Computed values

| crystal | symmetry | case | method | remark | result |
|---|---|---|---|---|---|
| intermetallic RuAl | P2/m | - | PBEsol+DMFT | - | largest long-lived d-shell local moment in the paramagnetic state 0.141 μB; largest instantaneous d-shell magnetic moment 1.406 μB; quasiparticle mass enhancement 1.207 |
| intermetallic Hf₂MoIn | Cmmm | - | PBEsol+DMFT | - | largest long-lived d-shell local moment in the paramagnetic state 0.115 μB; largest instantaneous d-shell magnetic moment 1.680 μB; quasiparticle mass enhancement 1.045 |
| intermetallic VMnIrNi | Pmmm | -1% uniaxial deformation along [100] | PBEsol+DMFT | - | largest long-lived d-shell local moment in the paramagnetic state 2.244 μB; largest instantaneous d-shell magnetic moment 2.869 μB |
| Nb₄VCN₄ | P-6m2 | - | PBEsol+DMFT | - | largest long-lived d-shell local moment in the paramagnetic state 0.091 μB; largest instantaneous d-shell magnetic moment 1.694 μB; quasiparticle mass enhancement 1.104 |
| intermetallic Co₃Pd | Immm | - | PBEsol+DMFT | - | largest long-lived d-shell local moment in the paramagnetic state 1.403 μB; largest instantaneous d-shell magnetic moment 1.812 μB; quasiparticle mass enhancement 4.412 |
| intermetallic Mo₃Rh | Pm-3n | lattice fixed to that of Nb₃Rh | PBEsol+DMFT | - | largest long-lived d-shell local moment in the paramagnetic state 0.187 μB; largest instantaneous d-shell magnetic moment 1.821 μB; quasiparticle mass enhancement 1.206 |
| intermetallic MgTi₂Pt₂ | Immm | - | PBEsol+DMFT | - | largest long-lived d-shell local moment in the paramagnetic state 0.392 μB; largest instantaneous d-shell magnetic moment 1.662 μB; quasiparticle mass enhancement 1.377 |
| CoB | Pnma | +3% biaxial strain in the (010) plane | PBEsol+DMFT | - | largest long-lived d-shell local moment in the paramagnetic state 0.088 μB; largest instantaneous d-shell magnetic moment 1.420 μB; quasiparticle mass enhancement 1.326 |
| intermetallic TaCo₂Al | Fm-3m | biaxially strained by -2.25% in the (001) plane | PBEsol+DMFT | - | largest long-lived d-shell local moment in the paramagnetic state 0.458 μB; largest instantaneous d-shell magnetic moment 1.446 μB; quasiparticle mass enhancement 1.822 |
| molybdenum phosphide MoP | P-6m2 | - | PBEsol+DMFT | - | largest long-lived d-shell local moment in the paramagnetic state 0.051 μB; largest instantaneous d-shell magnetic moment 1.716 μB; quasiparticle mass enhancement 1.088 |
| L12 TiAl3 | Pm-3m | -0.5% biaxial strain in the (001) plane | PBEsol+DMFT | - | largest long-lived d-shell local moment in the paramagnetic state 0.161 μB; largest instantaneous d-shell magnetic moment 1.654 μB; quasiparticle mass enhancement 1.127 |
| lead ruthenium oxide PbRu₂O₆ | P-31m | lattice fixed to that of PbMn₂O₆ | PBEsol+DMFT | - | largest long-lived d-shell local moment in the paramagnetic state 1.128 μB; largest instantaneous d-shell magnetic moment 1.847 μB; quasiparticle mass enhancement 2.403 |
| Pt₃VSe₂Te₆ | P3m1 | - | PBEsol+DMFT | - | largest long-lived d-shell local moment in the paramagnetic state 0.987 μB; largest instantaneous d-shell magnetic moment 2.132 μB; quasiparticle mass enhancement 1.438 |
| intermetallic Y₂RhCdAl₄ | Amm2 | - | PBEsol+DMFT | - | largest long-lived d-shell local moment in the paramagnetic state 0.036 μB; largest instantaneous d-shell magnetic moment 1.152 μB; quasiparticle mass enhancement 1.010 |
| CoPd8 | I4/mmm | - | PBEsol+DMFT | - | largest long-lived d-shell local moment in the paramagnetic state 1.931 μB; largest instantaneous d-shell magnetic moment 2.023 μB |
| Fe₆BGe₂ | P-62m | - | PBEsol+DMFT | - | largest long-lived d-shell local moment in the paramagnetic state 1.730 μB; largest instantaneous d-shell magnetic moment 2.256 μB |
| CaRu2Ge2 | I4/mmm | - | PBEsol+DMFT | - | largest long-lived d-shell local moment in the paramagnetic state 0.075 μB; largest instantaneous d-shell magnetic moment 1.435 μB; quasiparticle mass enhancement 1.132 |
| titanium copper carbide Ti₂Cu₂C | R-3m | - | PBEsol+DMFT | - | largest long-lived d-shell local moment in the paramagnetic state 0.070 μB; largest instantaneous d-shell magnetic moment 1.574 μB; quasiparticle mass enhancement 1.094 |
| monoclinic AlNbO₄ | - | - | PBEsol+DMFT | - | largest long-lived d-shell local moment in the paramagnetic state 0.000 μB; largest instantaneous d-shell magnetic moment 1.372 μB |
| MnRuCoAl | F-43m | - | PBEsol+DMFT | - | largest long-lived d-shell local moment in the paramagnetic state 2.989 μB; largest instantaneous d-shell magnetic moment 3.280 μB |
| sodium chromium hydride Na₃CrH₆ | R-3 | - | PBEsol+DMFT | - | largest long-lived d-shell local moment in the paramagnetic state 3.283 μB; largest instantaneous d-shell magnetic moment 3.460 μB |
| TiPtAl | P63/mmc | -1.2% uniaxial strain along [11-20] | PBEsol+DMFT | - | largest long-lived d-shell local moment in the paramagnetic state 0.243 μB; largest instantaneous d-shell magnetic moment 1.619 μB; quasiparticle mass enhancement 1.209 |
| Nb | Fddd | - | PBEsol+DMFT | - | largest long-lived d-shell local moment in the paramagnetic state 0.104 μB; largest instantaneous d-shell magnetic moment 1.735 μB; quasiparticle mass enhancement 1.113 |
| chromium boride CrB | Cmcm | shear strain of +2.25% between the [001] and [010] directions | PBEsol+DMFT | - | largest long-lived d-shell local moment in the paramagnetic state 0.199 μB; largest instantaneous d-shell magnetic moment 1.870 μB; quasiparticle mass enhancement 1.252 |
| Fe₂BiSbO₈ | Immm | - | PBEsol+DMFT | not the ground state | largest long-lived d-shell local moment in the paramagnetic state 4.695 μB; largest instantaneous d-shell magnetic moment 4.725 μB |
| intermetallic RuZnGaAl | F-43m | - | PBEsol+DMFT | - | largest long-lived d-shell local moment in the paramagnetic state 0.114 μB; largest instantaneous d-shell magnetic moment 1.373 μB; quasiparticle mass enhancement 1.110 |
| intermetallic La₂Ni₂Sn | Immm | - | PBEsol+DMFT | - | largest long-lived d-shell local moment in the paramagnetic state 0.061 μB; largest instantaneous d-shell magnetic moment 1.001 μB; quasiparticle mass enhancement 1.185 |
| 3R-NbS₂ | - | shear strain of +1.5% between the [11-20] and [1-100] directions | PBEsol+DMFT | - | largest long-lived d-shell local moment in the paramagnetic state 0.255 μB; largest instantaneous d-shell magnetic moment 1.689 μB; quasiparticle mass enhancement 1.184 |
| manganese nitride Mn₂N | P6₃/mmc | biaxially strained by +1.2% in the (0001) plane | PBEsol+DMFT | - | largest long-lived d-shell local moment in the paramagnetic state 0.418 μB; largest instantaneous d-shell magnetic moment 2.057 μB; quasiparticle mass enhancement 1.547 |
| cobalt tin fluoride CoSnF₆ | R-3 | - | PBEsol+DMFT | - | largest long-lived d-shell local moment in the paramagnetic state 2.923 μB; largest instantaneous d-shell magnetic moment 2.936 μB |
| baddeleyite TiO₂ | - | biaxially strained by +3% in the (001) plane | PBEsol+DMFT | - | largest long-lived d-shell local moment in the paramagnetic state 0.027 μB; largest instantaneous d-shell magnetic moment 1.161 μB |
| LuNi₂B₂C | I4/mmm | +0.5% uniaxial deformation along [001] | PBEsol+DMFT | - | largest long-lived d-shell local moment in the paramagnetic state 0.058 μB; largest instantaneous d-shell magnetic moment 1.050 μB; quasiparticle mass enhancement 1.171 |